Simulation summary

Q: What does hybrid DFT (HSE06) give for ArFeF4 in P21/c?
A: The calculated bandgap is 2.7 eV.